| Compound | Symmetry | Theory | Result |
|---|---|---|---|
| π-phase Al9FeMg3Si5 | - | r2SCAN | rms displacement at 298 K (Mg, c) 0.102 Å; rms displacement at 298 K (Mg, perpendicular to c) 0.111 Å; rms displacement at 298 K (Fe, c) 0.062 Å; rms displacement at 298 K (Fe, perpendicular to c) 0.060 Å; rms displacement at 298 K (Al, c) 0.104 Å; rms displacement at 298 K (Al, perpendicular to c) 0.099 Å |
| Co2YGe2 | I4/mmm, #139 | r2SCAN | rms displacement at 298 K (Y, c) 0.087 Å; rms displacement at 298 K (Y, perpendicular to c) 0.072 Å; rms displacement at 298 K (Co, c) 0.076 Å; rms displacement at 298 K (Co, perpendicular to c) 0.070 Å; rms displacement at 298 K (Ge, c) 0.072 Å; rms displacement at 298 K (Ge, perpendicular to c) 0.069 Å |
| SrCaCrF7 | Pnma | r²SCAN+U | rms displacement at 298 K (Sr, a) 0.114 Å; rms displacement at 298 K (Sr, b) 0.085 Å; rms displacement at 298 K (Sr, c) 0.091 Å; rms displacement at 298 K (Ca, a) 0.094 Å; rms displacement at 298 K (Ca, b) 0.094 Å; rms displacement at 298 K (Ca, c) 0.083 Å |
| MnScInS4 | Imma | r2SCAN | rms displacement at 298 K (Mn, a) 0.116 Å; rms displacement at 298 K (Mn, b) 0.121 Å; rms displacement at 298 K (Mn, c) 0.128 Å; rms displacement at 298 K (Sc, a) 0.104 Å; rms displacement at 298 K (Sc, b) 0.097 Å; rms displacement at 298 K (Sc, c) 0.105 Å |
| Y2Se2S | Cmcm | r2SCAN | rms displacement at 298 K (S, a) 0.096 Å; rms displacement at 298 K (S, b) 0.089 Å; rms displacement at 298 K (S, c) 0.082 Å |
| C2H6ClCuSe | P21/c | r²SCAN+rVV10 | rms displacement at 298 K (Cu, a) 0.186 Å; rms displacement at 298 K (Cu, b) 0.166 Å; rms displacement at 298 K (Cu, c) 0.164 Å; rms displacement at 298 K (C, a) 0.188 Å; rms displacement at 298 K (C, b) 0.187 Å; rms displacement at 298 K (C, c) 0.175 Å |
| SmOF | Pnma, #62 | r2SCAN | rms displacement at 298 K (F, a) 0.111 Å; rms displacement at 298 K (F, b) 0.125 Å; rms displacement at 298 K (F, c) 0.106 Å |
| soddyite (U2SiO8·2H2O) | - | r2SCAN | rms displacement at 298 K (U, a) 0.094 Å; rms displacement at 298 K (U, b) 0.084 Å; rms displacement at 298 K (U, c) 0.079 Å; rms displacement at 298 K (H, a) 0.259 Å; rms displacement at 298 K (H, b) 0.228 Å; rms displacement at 298 K (H, c) 0.193 Å |
| Ga-jadeite (GaNaSi2O6) | - | r2SCAN | rms displacement at 298 K (Na, a) 0.132 Å; rms displacement at 298 K (Na, b) 0.092 Å; rms displacement at 298 K (Na, c) 0.107 Å; rms displacement at 298 K (Ga, a) 0.064 Å; rms displacement at 298 K (Ga, b) 0.065 Å; rms displacement at 298 K (Ga, c) 0.062 Å |
| Li3BP2O8 | P-1 | r2SCAN | rms displacement at 298 K (P, a) 0.076 Å; rms displacement at 298 K (P, b) 0.070 Å; rms displacement at 298 K (P, c) 0.074 Å; rms displacement at 298 K (O, a) 0.095 Å; rms displacement at 298 K (O, b) 0.092 Å; rms displacement at 298 K (O, c) 0.093 Å |
| TaFeBa4O8 | Cmmm, #65 | r²SCAN+U | rms displacement at 298 K (Ba, a) 0.084 Å; rms displacement at 298 K (Ba, b) 0.074 Å; rms displacement at 298 K (Ba, c) 0.084 Å; rms displacement at 298 K (Fe, a) 0.070 Å; rms displacement at 298 K (Fe, b) 0.073 Å; rms displacement at 298 K (Fe, c) 0.069 Å |
| Pd2P2O7 | C2/c | r2SCAN | rms displacement at 298 K (O, a) 0.086 Å; rms displacement at 298 K (O, b) 0.109 Å; rms displacement at 298 K (O, c) 0.101 Å |